Compound  Space group  System  Theory  Remark  Result  measured
Au5InF8  I-4m2  -  DFT-PBEsol  -  lowest optical phonon at the zone centre (negative if imaginary) -55.18 cm⁻¹  -
Ta4Nb4CoRu  Cmmm  -  DFT-HSE06  -  net moment 0.12 μB per atom  -
ZrSnSe4  P2/m  -  rVV10  -  volume 26.8 Å³ per atom  -
Ca2LaSi6  P6/mmm  -  OFR2  -  energy of formation -0.44 eV per atom  -
ordered Zr0.5Hf0.5Ru  Fm-3m  -  DFT-PBEsol  -  density of states within about 0.2 eV of the Fermi level 0.230 states/eV per atom; mean Fermi velocity 4.575 10⁵ m/s; Drude plasma energy (mean over directions) 4.367 eV; resistivity times mean free path, ρλ (mean over directions) 19.63 10⁻¹⁶ Ω m²  -
chalcopyrite CuAlSe2  -  -  PET-OMat-S (machine-learned potential)  -  mean lattice thermal conductivity at 300 K 3.796 W/(m K); lattice thermal conductivity across the c axis at 300 K 3.699 W/(m K); lattice thermal conductivity along the c axis at 300 K 3.990 W/(m K); mean lattice thermal conductivity at 300 K with a single isotope of each element 3.823 W/(m K)  -
ordered Ba0.5Sr0.5In0.75Ga0.25Al  I4mm  -  DFT-r2SCAN  -  density 4.604 g/cm³; mean distance to the nearest neighbour 3.008 Å; lattice constant a 6.610 Å; lattice constant c 16.05 Å; mean distance from Ga to its 4 nearest neighbours 2.741 Å; mean distance from In to its 4 nearest neighbours 2.902 Å  -
Ti3Pt3Pb2Si  P3m1  -  DFT-PBEsol  -  bulk modulus 146 GPa  -
ordered Cs0.5Rb1.5Te0.5Se0.5  I2_12_12_1  -  DFT-PBEsol  -  mean electronic relative permittivity 3.534; long-wavelength refractive index (mean over directions) 1.880  -
VAu5  P2/m  -  DFT-r2SCAN  -  lattice constant a 4.177 Å; lattice constant b 4.036 Å; lattice constant c 6.473 Å; density 16.64 g/cm³; mean distance to the nearest neighbour 2.839 Å; β of the conventional cell 108.7 °  -
In2Ga2AlP5  R3m  -  BEEF-vdW  -  mean electron mass 0.09 electron masses  -
Al7P5As2  R3m  -  DFT-r2SCAN  -  hole mass (harmonic mean over directions) 0.429 m_e  -
Ga3P2As  I-4m2  ε_biax = -1% in the (001) plane  GFN1-xTB (tight binding)  -  energy relative to the unstrained cell 1.453 meV/atom; mean in-plane stress, positive in tension -1.032 GPa  -
La2B  R-3m  -  DFT-PBEsol  -  density 5.752 g/cm³; mean distance to the nearest neighbour 2.672 Å; lattice constant a 3.842 Å; lattice constant c 19.55 Å; mean distance from the La site to its 3 nearest neighbours 2.672 Å  -
BaCaLa2Cu  P4/mmm  -  DFT-PBEsol  -  bulk modulus 27 GPa  -
ZnSn  P-6m2  -  PBEsol+D3(BJ)  -  volume 20.4 Å³ per atom  -
Mg2BiSbO6  R-3  -  DFT-r2SCAN  without LO-TO splitting  top optical phonon 698 cm⁻¹  -
ZrSn2Te6  R-3  -  r2SCAN+D3(BJ)  -  volume 32.1 Å³ per atom  -
TiP-type MoC  -  at p = 12 GPa  HISS  -  density of states within about 0.2 eV of the Fermi level 0.244 states/eV per atom  -
Lu2AsO2  I4/mmm  -  SevenNet-l3i5 (machine-learned potential)  -  volume 17.0 Å³ per atom  -
ZnY2ScC  P4/mmm  -  PET-MAD-S 1.6 (machine-learned potential)  -  elastic constant C44 49.46 GPa; Poisson's ratio (Hill average) 0.228; longitudinal speed of sound in a polycrystal 5.724 km/s; transverse speed of sound in a polycrystal 3.397 km/s; elastic Debye temperature 402.8 K  -
Zr3CuAu2Ga3Sn3  P-1  -  DFT-PBEsol  -  volume 18.4 Å³ per atom  -
V2CoC  R3m  -  DFT-PBEsol  -  density of states within about 0.2 eV of the Fermi level 0.836 states/eV per atom; mean Fermi velocity 2.178 10⁵ m/s; spin polarisation near the Fermi level -10.43 %; largest spin moment on one atom 0.510 μB  -
ordered TiPdNiIn0.5Al0.5  P-4m2  in the Ti2Pd2Au2InAl lattice  DFT-r2SCAN  -  mean distance to the nearest neighbour 2.719 Å; mean distance from the Ni site to its 13 nearest neighbours 2.906 Å  -
Ir3Zn  Pmmm  -  SevenNet-0 (machine-learned potential)  -  volume 14.5 Å³ per atom  -
PtNi4  I4/m  -4.5% uniaxial strain along [110], other dimensions held  SevenNet-0 (machine-learned potential)  without LO-TO splitting  top optical phonon 270 cm⁻¹  -
Na2MgI4  I4/mmm  -  DFT-r2SCAN  -  mean electron mass 0.49 electron masses  -
Ti2Sn3S4Se6  P3m1  -  DFT (LDA)  doubtful: it includes the strain energy of another functional's geometry  energy of formation -0.68 eV per atom  -
NaMoTl2F6  Fm-3m  -  DD-r2SCANH  -  net moment 0.30 μB per atom  -
MgO  R3m  in the ZnO lattice  DFT-HSE06  -  calculated band gap 5.25 eV  unstrained MgO (cubic, Fm-3m): band gap = 7.5 eV
Zr5MoN6  P-3m1  -  DFT-r2SCAN  -  volume 11.7 Å³ per atom  -
Sr2Au3Pb  R-3m  in the Sr2Au3Ge lattice  DFT-HSE06  -  lowest optical phonon at the zone centre (negative if imaginary) 43.30 cm⁻¹  -